Computed values

Task: estimate the DFT (r2SCAN) result for ScIrSn in P63/mmc, #194.
Answer: volume-normalized absorption cross section of a small nanosphere in water (400–700 nm) 14 μm²/μm³ and volume-normalized absorption cross section of a small nanosphere in water (700–1350 nm) 7.9 μm²/μm³

Q: What does DFT (r2SCAN) give for SrNiRhGa2 in I-4m2, #119?
A: The volume-normalized absorption cross section of a small nanosphere in water (400–700 nm) is 22 μm²/μm³ and the volume-normalized absorption cross section of a small nanosphere in water (700–1350 nm) is 6.2 μm²/μm³.